SevenNet-l3i5+D3(BJ) (machine-learned potential) gives triclinic C6H8Tl2O4 in P-1, no. 2 a ΔE_f of -0.34 eV per atom. TM predicts that tetragonal ordered HfIrCoGa0.5Al0.5 in P-4m2, no. 115 (biaxial ε_∥ = -2.4%, (001) plane) (remark: doubtful) has a net spin moment of 0.25 μB per atom. r²SCAN predicts that tetragonal AlAu2BSe4 in I-4, no. 82 has a volume per atom of 21.5 Å3/atom. r²SCAN gives trigonal CaBa3Si2O9 in P-3m1, no. 164 a volume per atom of 12.8 Å3/atom.